DFT results

a-GaZnO (Ga:Zn = 1:2), Ga atom (bonded to 4 O and 1 H; to 4 O without the defect; 1.79 Å from the defect) at interstitial H (charge -1; as H on metal; nearest metals Zn at 1.7 Å, Ga at 1.8 Å, Ga at 2.7 Å, Zn at 2.8 Å and Zn at 3.0 Å) by HSE06 on r2SCAN geometries (remark: such values missed their lab check; a learned potential made the glass; usually not the lowest form at this charge; includes a lasting rearrangement of the glass; the sign means little, as η is near 1) → quadrupole coupling C_Q of ⁷¹Ga 4.2 MHz
gas-phase dissociative ionization e⁻ + Pt(CO)3(py) → Pt(CO)2(py) + CO⁺ + 2 e⁻, py: pyridine by B2GP-PLYP-D3(BJ)//ωB97X-D3(BJ) (remark: not checked against measurements) → thermochemical threshold energy at 0 K 14.74 eV